Simulation summary

We ran LDA on the neutral point defect V(Zn) in trigonal CaZnGe (P31m) (27-atom host supercell) and found that its DOS within ~0.4 eV of E_F is 0.302 states/eV per atom. When a neutral Cu-on-Zn antisite in PdCuZn2 (P4/mmm) (32-atom cell) is calculated with OFR2, the DOS within ~0.4 eV of E_F is 0.336 states/eV per atom. We ran r2SCAN+SOC on the point defect W(La) in rhombohedral perovskite LaCuO3 (1 out of 8) and found that its DOS within ~0.4 eV of E_F is 0.270 states/eV per atom. We ran r²SCAN on the neutral point defect Hf(i) in tetragonal Hf2Ti4In2C (I4/mmm) (36-atom host supercell) and found that its DOS within ~0.4 eV of E_F is 0.834 states/eV per atom. We ran TM on the neutral point defect V(Ga) in trigonal Ba2Mg6Ga3 (P31m) (33-atom host supercell) and found that its DOS within ~0.4 eV of E_F is 0.656 states/eV per atom. When the neutral point defect V(P) (site 2 of 4) in trigonal ordered Hf0.75Zr0.25P (P3m1) (32-atom host supercell) is calculated with MS-B86bl, the DOS within ~0.4 eV of E_F is 0.330 states/eV per atom. When a neutral Mg vacancy (site 2 of 3) in Mg5Ta3N8 (R-3m) (32-atom cell) is calculated with r2SCAN+D3(BJ)-ATM, the DOS within ~0.4 eV of E_F is 0.001 states/eV per atom. We ran MS-PBEl on PtLi6 (C2/m) and found that its DOS within ~0.4 eV of E_F is 0.358 states/eV per atom. When orthorhombic Ba2CuGa7 (Cmm2) is calculated with r2SCAN+SOC (remark: doubtful), the DOS within ~0.4 eV of E_F is 0.329 states/eV per atom. When tetragonal NbSn2 (I4/mcm) is calculated with HSE06, the DOS within ~0.4 eV of E_F is 0.465 states/eV per atom. We ran PBEsol on tetragonal ordered Hf0.5Ti0.5Ag (P4mm) and found that its DOS within ~0.4 eV of E_F is 0.567 states/eV per atom. We ran HSE06 on the point defect Sn(V) in trigonal CV2 (P-3m1) (dopant: Sn, 8.33%) (remark: doubtful: the average over energy may be far from the value at the Fermi level itself, and can even change the other way) and found that its DOS within ~0.4 eV of E_F is 0.339 states/eV per atom.